DFT results

According to r²SCAN, the point defect Co_Al in Al3Nb (niobium trialuminide) (I4/mmm, tetragonal) (Wyckoff position 2b (Al), D0_22 phase) (remark: not checked against measurements) has a formation energy relative to the most stable Co site in the extreme Al-rich limit, where a native defect has zero formation energy of 2.25 eV, a formation energy relative to the most stable Co site in the extreme Nb-rich limit, where a native defect has zero formation energy of 0.15 eV and a formation energy relative to the most stable Co site, at the midpoint of the chemical potential range of 0.15 eV.
According to PBEsol, the point defect Co_Ni in Ni2Si (dinickel silicide) (Pnma, orthorhombic) (Wyckoff 4c site of Ni, shortest interatomic distance 2.32 Å (to Si)) (remark: not checked against measurements) has a formation energy relative to the most stable Co site in the extreme Ni-rich limit, where a native defect has zero formation energy of 0.07 eV, a formation energy relative to the most stable Co site in the extreme Si-rich limit, where a native defect has zero formation energy of 0.07 eV and a formation energy relative to the most stable Co site, at the midpoint of the chemical potential range of 0.07 eV.
According to PBEsol, the point defect Co_Al in AlIr (Pm-3m, cubic) (remark: not checked against measurements) has a formation energy relative to the most stable Co site in the extreme Ir-rich limit, where a native defect has zero formation energy of 0.54 eV, a formation energy relative to the most stable Co site in the extreme Al-rich limit, where a native defect has zero formation energy of 0.87 eV and a formation energy relative to the most stable Co site, at the midpoint of the chemical potential range of 0.71 eV.
According to r²SCAN, the point defect Co_Mo in MoSi2 (molybdenum disilicide) (I4/mmm, tetragonal) (remark: not checked against measurements; it's magnetic in only some functionals) has a formation energy relative to the most stable Co site in the extreme Mo-rich limit, where a native defect has zero formation energy of 3.66 eV, a formation energy relative to the most stable Co site in the extreme Si-rich limit, where a native defect has zero formation energy of 0.00 eV and a formation energy relative to the most stable Co site, at the midpoint of the chemical potential range of 0.00 eV.
At the PBEsol level, the point defect Co_i in Al3Ni2 (P-3m1, trigonal) (remark: not checked against measurements; it's magnetic in only some functionals) shows a formation energy relative to the most stable Co site in the extreme Ni-rich limit, where a native defect has zero formation energy of 0.00 eV, a formation energy relative to the most stable Co site in the extreme Al-rich limit, where a native defect has zero formation energy of 0.77 eV and a formation energy relative to the most stable Co site, at the midpoint of the chemical potential range of 0.31 eV.
According to PBEsol, the point defect Co_Si in ZrSi2 (zirconium disilicide) (Cmcm, orthorhombic) (Si site, Wyckoff 4c, nearest neighbor Si, d_NN = 2.60 Å) (remark: not checked against measurements; it's magnetic in only some functionals) has a formation energy relative to the most stable Co site in the extreme Zr-rich limit, where a native defect has zero formation energy of 0.00 eV, a formation energy relative to the most stable Co site in the extreme Si-rich limit, where a native defect has zero formation energy of 2.10 eV and a formation energy relative to the most stable Co site, at the midpoint of the chemical potential range of 0.00 eV.
According to PBEsol, the point defect Co_Cu in CuAl2 (copper dialuminide) (I4/mcm, tetragonal) (remark: not checked against measurements) has a formation energy relative to the most stable Co site in the extreme Cu-rich limit, where a native defect has zero formation energy of 0.00 eV, a formation energy relative to the most stable Co site in the extreme Al-rich limit, where a native defect has zero formation energy of 0.00 eV and a formation energy relative to the most stable Co site, at the midpoint of the chemical potential range of 0.00 eV.
According to r²SCAN, the point defect Co_Si in RuSi (ruthenium monosilicide) (Pm-3m, cubic) (remark: not checked against measurements) has a formation energy relative to the most stable Co site in the extreme Ru-rich limit, where a native defect has zero formation energy of 0.88 eV, a formation energy relative to the most stable Co site in the extreme Si-rich limit, where a native defect has zero formation energy of 2.34 eV and a formation energy relative to the most stable Co site, at the midpoint of the chemical potential range of 1.61 eV.
At the PBEsol level, the point defect Co_Si in NiSi (nickel monosilicide) (Pnma, orthorhombic) (remark: not checked against measurements) shows a formation energy relative to the most stable Co site in the extreme Ni-rich limit, where a native defect has zero formation energy of 0.90 eV, a formation energy relative to the most stable Co site in the extreme Si-rich limit, where a native defect has zero formation energy of 5.03 eV and a formation energy relative to the most stable Co site, at the midpoint of the chemical potential range of 2.97 eV.